According to PBEsol+D3, a free-standing 2D crystal of Bi1 I1 Te1 [P6_3mc] (4L) has an electron effective mass of 0.35 mₑ.